DFT results

one HF molecule on free-standing graphene with a trivacancy, dissociative chemisorption state; r2SCAN+rVV10 (remark: bonds of the sheet break open; one such state, which may not be the lowest); largest atomic shift in the 2D host lattice: 0.52 Å; net magnetic moment: 2 Bohr magnetons